the aqueous half-reaction [Ir(OH)3(H2O)3]⁺ + e⁻ ⇌ [Ir(OH)3(H2O)3] by ωB97M-V/C-PCM//B3LYP-D4 with no outer waters and a literature proton hydration energy (remark: the same calculation in ωB97M-V/SMD missed its lab check) -> standard electrode potential vs SHE 0.94 V
cyclo[CH2CH2CH2CH2CH2] adsorbed on Si-terminated C49-TiSi2(021) (axes a < c < b) by detailed balance with unit sticking on optB88-vdW//rev-vdW-DF2 (remark: the same calculation in rev-vdW-DF2 missed its lab check on binding energies) -> log10(k_d/s⁻¹) for desorption at 200 °C 11.0, log10(k_d/s⁻¹) for desorption at 300 °C 11.7, log10(k_d/s⁻¹) for desorption at 400 °C 12.2